{"formula": "C3Cr2Dy2", "sg": "C2/m", "xc": "DFT-r2SCAN", "C11 [GPa]": 257, "C12 [GPa]": 96.2, "C13 [GPa]": 105, "C22 [GPa]": 258, "C23 [GPa]": 106, "C33 [GPa]": 290}